Computed values

4H-silicon carbide, input structure: variant 2 in space group P63mc; WC; relative energy vs. the P3m1 polymorph: 0.00 meV/atom